Calculated properties

Crystal, Space group, System, Method, Remark, Result
"loss of one Br atom from adsorbed MoO2Br2 to the Mo(321) surface, leaving MoO2Br* and Br*, at an aluminum precoverage of 5.4 atoms per nm²", -, lateral cell area: 1.11 nm², harmonic transition-state theory on optB88-vdW//rev-vdW-DF2, "the same calculation in rev-vdW-DF2 missed its lab check on clean surfaces' barriers; may be too fast, as any rise to the separated fragments isn't counted", log10 of the reactive uptake coefficient per gas-surface collision at T = 300 °C 0.0
HCOOH* → HCOO* + H* on Cp-precovered Ru(0001) (1.9 Cp/nm²), -, lateral cell area: 1.59 nm², harmonic transition-state theory on rev-vdW-DF2, this method missed its lab check on clean surfaces' barriers, "200 °C forward rate constant, log10(k/s⁻¹) 13.0; 300 °C forward rate constant, log10(k/s⁻¹) 13.1; 400 °C forward rate constant, log10(k/s⁻¹) 13.1; lg(k_rev/s⁻¹) at 300 °C, site-normalised, unit coverages 0.9"
Ti5Si3, P63/mcm, "Fe migration by the vacancy mechanism, on Ti's site, paired with a vacancy of Ti", RPBE on r2SCAN geometries, -, local magnetic moment on Fe in the transition state 1.60 μ_B
o-hafnium dioxide, "Pca21, No. 29", "N–N defect pair (N_{O}–N_{O}), charge +1, spin 1/2, on the O site with 3 Hf at a mean 2.10 Å and the O site with 3 Hf at a mean 2.10 Å, about C1 symmetry, nucleus: Hf with 6 O at 2.10 to 2.31 Å and 1 N at 2.17 Å, 3.04 Å from the atom with the most spin", DD-PBE0 on HSE06 geometries, the electron may be partly the host's own, spin-up minus spin-down electron count in the atom's Voronoi cell 0.034 electrons
purple gold (AuAl2), "Fm-3m, No. 225", "cubic fluorite, shear plane (001), shear direction [110], all other σij = 0", DFT-r2SCAN, -, ΔV/V0 at shear strain γ = 1.4% 0.0 %; ΔV/V0 at shear strain γ = 3.5% 0.0 %; ΔV/V0 at shear strain γ = 7% -0.1 %; ΔV/V0 at shear strain γ = 10.5% -0.1 %
"Ga/V co-substituted Pca2₁ ZrO2 (Ga on 3.12% of cation sites, V on 3.12% of cation sites)", -, "zero stress, one Zr30GaVO64 SQS supercell, coherent switching, oxygen moving across the cation planes, Pbcm pathway", r2SCAN+rVV10, not checked against measurements, "ferroelectric switching barrier 124.5 meV per formula unit; ΔE between final and initial polarization states, E_final − E_initial, with dopants kept on their original sites -0.8 meV per formula unit; spontaneous polarisation along c, taken as half the switched charge 74.2 μC/cm2"
"thermal ALD of ZrAl3 on Al-terminated D023-ZrAl3(110) from ZrF4, then Al(CH3)3, then H2", -, "doses: 10 Pa for 2 s then 100 Pa for 10 s then 100 Pa for 10 s, with 5 s purges", a mean-field microkinetic model on optB88-vdW//rev-vdW-DF2 (worse than guessing on published processes), "this model missed its lab check; saturation is unsure, as dense layers rebuild the surface; no growth of ZrAl3, with solid C favoured; that may be false, as this functional puts deposition too far uphill", net Al GPC at 300 °C 0.00 atoms/nm²; net Zr GPC at 300 °C 0.00 atoms/nm²
NbAl3, I4/mmm, "N trapped at a vacancy of Al, the lowest of the inequivalent Al sites", PBEsol on rescaled r2SCAN geometries, not checked against measurements, common logarithm of the vacancy content per matrix atom that puts half of the N in N–vacancy complexes at 100 °C -18.6; common logarithm of the vacancy content per matrix atom that puts half of the N in N–vacancy complexes at 400 °C -10.7; common logarithm of the vacancy content per matrix atom that puts half of the N in N–vacancy complexes at 800 °C -7.0
"amorphous mixed oxide of indium, gallium and zinc in the atomic proportions 3:1:1", -, "O atom (bonded to 3 In and 1 Ga; 3.33 Å from the defect) at an O vacancy (charge +2; the missing O was bonded to 4 In; nearest metals In at 2.2 Å, In at 2.4 Å, In at 2.5 Å, In at 2.8 Å and Zn at 3.3 Å)", HSE06 on r2SCAN geometries, "such values missed their lab check; a learned potential made the glass; includes a lasting rearrangement of the glass; the sign means little, as η is near 1", electric quadrupole coupling constant C_Q of the O-17 nucleus -2.04 MHz
orthorhombic Sb2Se3, Pnma, "interstitial Mo, in the growth that favours it most, with chemical potentials relative to the elements of -1.3 eV for Mo", r2SCAN+rVV10 with HSE06 band edges, a lower state may be missing; not checked against measurements, formation energy in the +5 charge state with the Fermi level at the valence band maximum -0.65 eV; formation energy in the +4 charge state with the Fermi level at the valence band maximum -0.35 eV; formation energy in the +3 charge state with the Fermi level at the valence band maximum -0.02 eV; formation energy in the +2 charge state with the Fermi level at the valence band maximum 1.11 eV; formation energy in the +1 charge state with the Fermi level at the valence band maximum 2.26 eV; formation energy in the 0 charge state with the Fermi level at the valence band maximum 3.08 eV
hydrogen-passivated Si(100)-2×1 surface with one hydrogen atom on each dimer atom, -, "etch step (*Si)2(*SiH)SiF + HF(g) + H2O(g) → (*Si)(*SiH)SiF2 + *SiH + H2O(g) (HF breaking the Si-Si back bond, with H2O as the proton's relay; doped with P; P in place of a subsurface Si, two bonds from the site), 1.18 nm² slab model", HSE06-D3(BJ)//r2SCAN+rVV10, "not checked against measurements; a state is metallic, and so sensitive to the k-mesh; its electronic state is in doubt", total adsorption energy of the two co-adsorbed reactants (negative for exothermic adsorption) -0.83 eV; ΔE on going from isolated reactants to isolated products at the preferred site among those tested -0.65 eV
α-cristobalite SiO2(101) with 4.9 single silanols per nm², -, "surface O atom (bonded to H and Si, and to Fe of the adsorbate; level with the adsorbate-free surface's top heavy atom) beside the adsorbed product of the step O-Fe(C5H5)* + O3 → O-Fe(C5H5O3)* (earlier: FeCp2 binds at O-H and loses Cp as CpH), coverage 0.61 per nm²", r2SCAN ΔSCF on r2SCAN+rVV10 geometries, "its lab check passed, but had no case like this; the product may have lower forms; less sure, as electrons probably drifted into a level that the hole pulls down", "O 1s core-level binding energy (CLBE, from the surface's pre-adsorption vacuum level, aligned to one measured peak) 539.36 eV; O 1s CLS relative to the substrate component 1.39 eV; final-state term of ΔEB(O 1s) relative to the substrate peak 0.11 eV"
pristine Ge(100) in the p(2×2) asymmetric-dimer structure, -, "band of the skeletal bend at N bonded to two C, Ge and Hf (mixed with the Ge-N stretch of N bonded to two C, Ge and Hf; skeletal bend at Hf bonded to two Ge and three N; one mode per cell) at the reacting site after the step Hf(NMe2)4 → Hf(NMe2)3* + NMe2*, A_cell = 1.3 nm²", r2SCAN+rVV10, the product may have lower forms, contrib. of named motion to band 33 %
amorphous Ga2O3, -, "O atom (neighbours Ga at 1.91 Å (which has 5 O), Ga at 1.96 Å (4 O), Ga at 1.97 Å (5 O), Ga at 2.14 Å (4 O)), defect-free, quenched sample 5, 1 eV broadening, energy scale calibrated to ZnO's measured peak", r2SCAN with a full core hole, such values missed their lab check; a learned potential made the glass, "O K-edge absorption onset at a cross section of 0.25 Mb 533.76 eV; center of mass of the O K-edge XAS spectrum between 528 and 548 eV 538.66 eV; position of the 1st of 3 absorption peaks at the O K edge 535.3 eV; O K-edge XAS peak position (peak 2 of 3) 539.3 eV; E_peak (O K-edge absorption, peak 3 of 3) 546.4 eV"
single B adatom on the Au(111) surface, -, -, r2SCAN+rVV10, this method missed its lab check on barriers, hopping diffusion barrier E_hop along the lowest-barrier direction 0.167 eV
K atom dissolved interstitially in amorphous Ta39Al14N47, -, "initially placed in the largest voids and relaxed, averaged over sites", RPBE on r2SCAN geometries, not checked against measurements; a learned potential made the glass, heat of solution relative to bulk K 2.57 eV
a free-standing (010) film of 6 cation layers cut from polar orthorhombic (Pca21) Hf0.5Zr0.5O2, -, "polar axis c, Hf and Zr in alternate planes, 2×1 cell, bare, doped with 2 Y for Hf and 1 O vacancy per 53 Å² cell, dopants in the outermost cation layer", one-shot HSE06 on r2SCAN+rVV10 orbitals and geometries, not checked against measurements; the k-mesh can miss a band edge, E_vac − E_VBM at the surface closest to the dopants 7.18 eV; ionization energy at the surface far from the dopants 8.84 eV; surface electron affinity on the side of the slab closer to the dopants 2.29 eV; far-side electron affinity 3.96 eV; calculated energy gap (counting any surface states) 4.88 eV
interstitial O defect in the near-interface region of an amorphous Al2O3/bixbyite In2O3(001) stack, -, "0.0 Å into the amorphous Al2O3 from interface 2, bonded to 2 Al + 1 O at charge +2, bonded to 4 In at charge -2", HISS, one site in one model; the defect moves or rebonds away from this site; the same calculation in HSE06 missed its lab check, ε(0/-2) above EV of bixbyite In2O3 3.19 eV
"amorphous mixed oxide of indium, gallium and zinc in the atomic proportions 1:4:1", -, "O atom (bonded to 1 In, 2 Ga and 1 Zn; 2.58 Å from the defect) at an O vacancy holding one H (charge +1; as H on metal; the missing O was bonded to 1 In, 2 Ga and 1 Zn; nearest metals Ga at 1.8 Å, Zn at 2.1 Å, Ga at 2.3 Å, In at 2.4 Å and Ga at 3.5 Å)", DFT-r2SCAN, "not checked against measurements; a learned potential made the glass; without the cell's charged background, about 0.2 eV higher per unit of positive charge; with the core hole its sign may differ", "initial-state contribution to the O 1s binding energy shift from the average over O atoms in the defect-free film 0.42 eV; O 1s binding energy shift in the initial-state approximation, relative to the same atom without the defect 0.35 eV"
3C-SiC, F-43m, "Fe on Si's site, 3C polytype, charge 0, spin 2, about C3v symmetry, nucleus: Fe with 4 C at 1.97 to 1.99 Å, part of the defect and with the most spin", r2SCAN on HSE06 geometries, "transition-metal guests' couplings missed their lab check; may be spin-contaminated; the orbital term is left out, and may be large", A_iso(⁵⁷Fe) -5.22 MHz; ⁵⁷Fe dipolar hyperfine parameter A_dip (A∥ = A_iso + 2A_dip) -2.47 MHz
the reaction Rh(hfac)* + H* → Rh* + Hhfac* on Rh(100), -, "Hhfac: hexafluoroacetylacetone (enol), hfac: hexafluoroacetylacetonate", rev-vdW-DF2, this method missed its lab check; a bond is so stretched that an adsorbate may be little more than its pieces, activation barrier with respect to the separately adsorbed reactants 1.19 eV
the reaction Ir(EtCp)(chd)* + O* → Ir(cyclo[C(CHCH3)CHCHCHCH])(chd)* + OH* on Ir(111) precovered with 7.4 O per nm², -, "1.61 nm² cell, chd: 1,3-cyclohexadiene", optB88-vdW//rev-vdW-DF2, "the same calculation in rev-vdW-DF2 missed its lab check on clean surfaces' barriers; includes a transfer of charge that depends on the cell, and is probably overstated; an adsorbed state may be short-lived", activation barrier with respect to the separately adsorbed reactants 1.04 eV
a single W adatom on Ti(0001) under 1.5% of biaxial tension, -, -, transition-state theory on PBEsol, "not checked against measurements; functionals disagree on its spin; the prefactor is assumed, and may be tenfold off", adatom hop rate per path along the easy diffusion direction at 25 °C 1.1e+10 s⁻¹; adatom hop rate per path along the easy diffusion direction at 100 °C 4.9e+10 s⁻¹; adatom hop rate per path along the easy diffusion direction at 250 °C 2.9e+11 s⁻¹
amorphous InZnO_x (In/Zn = 1/1), -, "O atom (neighbours Zn at 1.94 Å (which has 3 O), Zn at 2.01 Å (4 O), In at 2.11 Å (5 O), In at 2.19 Å (6 O); 2.62 Å from the defect) at an O vacancy with one H 2.7 Å away (charge 0; as H on metal; the missing O was bonded to 2 In and 1 Zn; the metals nearest to the vacant site are In at 1.7 Å, Zn at 2.1 Å, In at 2.2 Å, In at 3.1 Å and Zn at 3.7 Å)", LAK on r2SCAN geometries, not checked against measurements; a learned potential made the glass; this form is never the stable one in HSE06, ¹⁷O a_iso -30.4 MHz; smallest-magnitude principal component of the oxygen-17 hyperfine interaction -23.0 MHz; oxygen-17 principal hyperfine parameter A of intermediate magnitude -23.0 MHz; principal ¹⁷O HFCC (largest in magnitude) -45.3 MHz
"amorphous SiOCN (hydrogen content 11 at.%, cell composition Si40O40N18C10H14)", -, "reaction Si-C + HBr → Si-Br + H-C of one molecule with one Si-C bond, scission of a representative 1.84 Å bond, with 1 O and 3 C around the attacked silicon and 2 H and 2 Si around the leaving carbon, whose other bonds lie 105°, 109° and 114° from it", rev-vdW-DF2 on r2SCAN+rVV10 geometries, not checked against measurements; the glass is a bond-switching model, energy of the pre-reaction complex relative to the gas-phase molecule and the bare glass -0.60 eV
Gd-doped antipolar orthorhombic Pbca HfO2 with 6.25% Gd on the cation sites and 1.56% charge-compensating O vacancies on the O sites, -, "lattice-matched to the polar phase's (001) plane under +3% biaxial strain, own minimum-energy orientation, cation disorder from a single Hf30Gd2O63 SQS", r2SCAN+rVV10, -, V per cation 34.42 Å^3; mean in-plane stress (tensile positive) 10.5 GPa
Sn_Al at the Σ3 (111)[1-10] STGB in CsCl-type RuAl, -, 1 solute atom per 0.62 nm², DFT-PBEsol, not checked against measurements; the fracture surfaces are metastable, "Rice-Wang strengthening energy per solute atom (positive = strengthening, negative = embrittling), solute in its most stable site on either fracture surface -1.29 eV"
"rutile SnO2, clean (110) surface", -, "ordered monolayer of the carboxylic acid C12H22O2 (R-COOH → RCOO* + H*, R = undec-10-enyl, H* on a surface anion), surface density 3.11 molecules per nm², 2 in each cell", rev-vdW-DF2, this kind of calculation missed its lab check; sensitive to the slab's thickness; such tilts were far too large, tail tilt ⟨θ⟩ from the surface normal 55.5 deg
organosilica glass (SiCOH) with Si:CH3 = 3:1 (model composition Si30C10O55H30), -, "reaction Si-O + CH3OH → Si-OCH3 + H-O of one molecule with one Si-O bond, at one 1.63 Å bond selected for a low product energy, attacked Si coordinated by 3 O and 1 C, leaving O by 2 Si, Si–O–Si angle 151°", PBE0-D3(BJ) on r2SCAN+rVV10 geometries, the glass is a bond-switching model, calculated Eg(Γ) before the molecule arrives 8.00 eV; calculated supercell band gap at Γ with the unreacted molecule nearby 7.14 eV; calculated gamma-point energy gap of the simulation cell at the TS geometry 7.38 eV; calculated cell bandgap at the Γ point after the reaction 7.81 eV
Si vacancy near the interface of a HfO2/SiO2 stack on Si(110), -, "6.5 Å into the Si from interface 4, the lower (110) face of Si against SiO2, at a site bonded to 4 Si", DFT-r2SCAN, one site in one model; a nearby site is lower; a lower state of another sort isn't counted; the same calculation in HSE06 missed its lab check, effective correlation energy U_eff at charge state +1 0.24 eV; effective correlation energy U_eff at charge state 0 0.51 eV; effective correlation energy U_eff at charge state -1 0.24 eV
zero-bias (short-circuit) capacitor with Ru(0001) contacts on both sides of a P21/c HfO2(001) layer, -, "8 cation planes thick, clamped to the polar phase's lattice, twofold axis a along the polar phase's long axis, hcp Ru strained to fit the film, abrupt single-domain model", RPBE on r2SCAN+rVV10 geometries, not checked against measurements; the electrode is strained by up to 6.4%, through-thickness electric field in the film (absolute value) 0.0 MV/cm
GaP (F-43m) with Ge on 6.25% of the P sites (1.5×10²¹ cm⁻³), -, "periodic array of neutral dopants, at the undoped r2SCAN lattice, no spin-orbit coupling", DFT-r2SCAN, not checked against measurements, "VBM shift upon doping, with host-core alignment 0.313 eV; remaining spectral weight at the top of the valence band 85 %; Ge contribution to the valence band maximum 12 %; EC(doped) − EC(undoped) with the host cores aligned 0.092 eV; Bloch spectral weight of the CB edge 98 %; Ge-projected weight of the conduction-band edge 1.4 %"